Simulation summary

## LaBO3 (lanthanum borate) in #63
r²SCAN, from the elastic constants results
polycrystalline P-wave velocity VP: 6.05 km s⁻¹
vt (polycrystal): 3.15 km s⁻¹
ΘD (elastic): 435 K

## Cs5SnP3 in #14
r²SCAN, from the elastic constants results
polycrystalline P-wave velocity VP: 2.52 km s⁻¹
vt (polycrystal): 1.32 km s⁻¹
ΘD (elastic): 128 K